Calculated properties

## gas-phase reaction of Pt(CH3)2(cod) with GeH4 to give PtH(GeH3)(CH3)2(cod), cod: 1,5-cyclooctadiene
ωB97X-D3(BJ) results
remark: the path may end in a higher isomer of the product
q(Pt) (Hirshfeld, product): 0.42 e

## the gas-phase oxidative addition Pt(CH3)2(CO)2 + CH3OH → PtH(CH3O)(CH3)2(CO)2
ωB97X-D3(BJ) results
remark: the path may end in a higher isomer of the product
q(Pt) (Hirshfeld, product): 0.46 e